Simulation summary

## GeSe (100) (Pnma)/CdSe (11-20) (P6<sub>3</sub>mc)
r²SCAN+rVV10 with HSE06 band edges results
valence band lineup (GeSe measured from CdSe): 1.04 eV
conduction band lineup (GeSe measured from CdSe): 0.92 eV

## Hf-ended orthorhombic perovskite-structured SrHfO<sub>3</sub> (101)/Li (110) interface
r²SCAN+rVV10 results
remark: this method failed a lab check: a work of adhesion's change between two substrates
interface separation energy: 1.19 J/m2
work of adhesion (limited to the metal's work of cohesion): 1.10 J/m2
equilibrium contact angle: 0 °

## P63/mmc AgCoO2(10-10) on P-4m2 InGaP2(100) [zincblende (110)]
r²SCAN+rVV10 results
work of separation per unit area: 1.02 J/m2
shortest interfacial contact distance: 1.94 angstrom
interface dipole potential step ΔV: -0.01 eV

## ZrSi<sub>2</sub> contact to Cd<sub>2</sub>SeTe (001)
r²SCAN with HSE06 band edges results
remark: this method failed a lab check: a barrier's change between two contacts on one III–V crystal; this method failed a lab check: a barrier's change between two nitrides or other such compounds on Si or Ge
Φ<sub>Bn</sub>: 0.13 eV
Φ<sub>Bp</sub>: 0.96 eV

## amorphous P<sub>2</sub>Zn<sub>2</sub>O<sub>7</sub> on 4H-SiC
r²SCAN with hybrid band edges results
remark: a learned potential made the glass; this method failed a lab check: barrier for electrons
conduction band discontinuity (P<sub>2</sub>Zn<sub>2</sub>O<sub>7</sub> minus 4H-SiC): 1.864 eV

## amorphous Y<sub>0.8</sub>Ti<sub>0.2</sub>O<sub>1.16</sub>N<sub>0.29</sub> on GaN
r²SCAN with hybrid band edges results
remark: a learned potential made the glass
valence band discontinuity (barrier for holes from GaN into Y<sub>0.8</sub>Ti<sub>0.2</sub>O<sub>1.16</sub>N<sub>0.29</sub>): -0.194 eV

## carbon replacing germanium or silicon at the interface of Ti<sub>5</sub>Si<sub>3</sub>(0001) on Si<sub>0.5</sub>Ge<sub>0.5</sub>(111), 1.88 × 10¹⁴ atoms per square centimeter
r²SCAN results
remark: another sort of site lies lower; the contact is strongly strained; a lone dopant may differ; an idealized interface; this method failed its lab check
dopant energy on the Ge sublattice deep inside Si<sub>0.5</sub>Ge<sub>0.5</sub>, relative to the primary interface site: 3.05 eV
dopant energy on the Si sublattice deep inside Si<sub>0.5</sub>Ge<sub>0.5</sub>, relative to the primary interface site: 2.94 eV
E(Si site, 6th atomic layer of Si<sub>0.5</sub>Ge<sub>0.5</sub>) − E(main interface site): 2.85 eV
E<sub>rel</sub> (replacing Si, Si<sub>0.5</sub>Ge<sub>0.5</sub> atomic layer 3, ref. main interface site): 2.67 eV
relative energy E<sub>rel</sub> at the germanium site in the 1st atomic plane of Si<sub>0.5</sub>Ge<sub>0.5</sub> (main interface site taken as zero): 1.97 eV
relative energy (Si site in the 2nd atomic layer of Ti<sub>5</sub>Si<sub>3</sub> vs. main interface site): 0.00 eV

## amorphous Ho<sub>2</sub>Mg<sub>2</sub>O<sub>5</sub> on 1L-MoSe<sub>2</sub>
dielectric-dependent PBE0 results
remark: a learned potential made the glass; this method failed its lab check; 4f levels left out
theoretical band-gap energy of the gate insulator: 5.732 eV

## Cd (10-11) (P6<sub>3</sub>/mmc) on a Cu<sub>2</sub>ZnGeTe<sub>4</sub> (100) (I-4) substrate
r²SCAN+rVV10 results
remark: this method failed a lab check: work of separation
work of separation per unit area: 0.93 J/m2

## Mg<sub>x</sub>Zn<sub>1−x</sub>O (x = 0.3125)/Mg<sub>x</sub>Zn<sub>1−x</sub>O (x = 0.0625) heterojunction grown on ZnO(0001)
HSE06+SOC results
remark: this method failed a lab check: barrier for holes
valence band lineup (Mg<sub>0.3125</sub>Zn<sub>0.6875</sub>O measured from Mg<sub>0.0625</sub>Zn<sub>0.9375</sub>O): -0.195 eV

## Bi contact to GaSb (110)
r²SCAN results
interfacial energy: 0.60 J/m2

## IrO<sub>2</sub> (100) (P4<sub>2</sub>/mnm) on an Ir<sub>2</sub>Si (010) (Pnma) substrate
r²SCAN+rVV10 results
work of separation per unit area: 3.44 J/m2
shortest interfacial contact distance: 1.68 angstrom
contact potential: 0.89 eV

## Fm-3m Ni(110) on I-42d CuGaTe2(110)
r²SCAN+rVV10 with HSE06 band edges results
remark: this method failed a lab check: a barrier's change between two metals on one substrate
Φ<sub>Bn</sub>: 0.64 eV
Φ<sub>Bp</sub>: 0.56 eV

## P63cm YInO3(10-10) on Pn-3m Cu2O(110)
r²SCAN+rVV10 results
work of separation per unit area: 1.60 J/m2
shortest interfacial contact distance: 1.84 angstrom
interface dipole potential step ΔV: -0.54 eV

## Pt<sub>3</sub>In contact to AlGaN<sub>2</sub> (10-10)
r²SCAN results
interfacial energy: 1.74 J/m2

## As_Si at the β-Si<sub>3</sub>N<sub>4</sub>/Si(111) interface, 1.95 × 10¹⁴ atoms per square centimeter
HSE results
remark: another sort of site lies lower; an idealized interface; this method failed its lab check
solute segregation energy ΔE<sub>seg</sub> referenced to a bulk-like site in Si: -0.33 eV
segregation energy E<sub>seg</sub> from the β-Si<sub>3</sub>N<sub>4</sub> bulk to the interface: -5.92 eV
dopant transfer energy from bulk silicon to bulk β-Si<sub>3</sub>N<sub>4</sub>: 5.59 eV
upward shift of the Si<sub>3</sub>N<sub>4</sub> band edges relative to silicon caused by the dopant: 0.05 eV